First-principles data

When the Ge_Zr-V_O complex in baddeleyite (ZrO₂) (charge +1, spin 1/2, on the O site with 3 Zr at a mean 2.09 Å, about C1 symmetry, nucleus: O with 1 Ge at 2.09 Å and 3 Zr at 2.15 to 2.29 Å, 2.09 Å from the atom with the most spin) is calculated with HSE06 (remark: this charge is never the stable one), the ¹⁷O HFC principal value Aii (lowest in magnitude) is -60.3 MHz, the ¹⁷O principal hyperfine coupling constant (middle by magnitude) is -60.7 MHz, the principal component of A(¹⁷O) with the largest absolute value is -108 MHz and the A_iso^core(¹⁷O) is 12.3 MHz.

When the F_O-Sc_Mg complex in MgO [Fm3̄m, cubic] (charge +1, spin 1/2, about C2v symmetry, nucleus: O with 5 Mg at 2.10 to 2.17 Å and 1 Sc at 2.12 Å, 2.12 Å from the atom with the most spin, mean of 2 alike) is calculated with HSE06, the ¹⁷O HFC principal value Aii (lowest in magnitude) is 0.64 MHz, the ¹⁷O principal hyperfine coupling constant (middle by magnitude) is 2.11 MHz, the principal component of A(¹⁷O) with the largest absolute value is 2.32 MHz and the A_iso^core(¹⁷O) is -0.99 MHz.

When Ba_Hf in baddeleyite-type HfO₂ (charge -1, spin 1/2, about C1 symmetry, nucleus: O with 3 Hf at 2.05 to 2.12 Å, 2.66 Å from the atom with the most spin) is calculated with HSE06 (remark: this charge is never the stable one), the ¹⁷O HFC principal value Aii (lowest in magnitude) is -2.03 MHz, the ¹⁷O principal hyperfine coupling constant (middle by magnitude) is -2.16 MHz, the principal component of A(¹⁷O) with the largest absolute value is -14.5 MHz and the A_iso^core(¹⁷O) is 3.26 MHz.

When the La_Hf-Y_Hf complex in HfSiO₄ [I4₁/amd, tetragonal] (charge 0, spin 1, about C1 symmetry, nucleus: O with 1 Si at 1.62 Å, 1 Hf at 2.15 Å and 1 Y at 2.60 Å, 6.67 Å from the atom with the most spin) is calculated with HSE06 (remark: the defect's images may have set the spin's place), the ¹⁷O HFC principal value Aii (lowest in magnitude) is 21.3 MHz, the ¹⁷O principal hyperfine coupling constant (middle by magnitude) is 21.9 MHz, the principal component of A(¹⁷O) with the largest absolute value is -92.1 MHz and the A_iso^core(¹⁷O) is 32.1 MHz.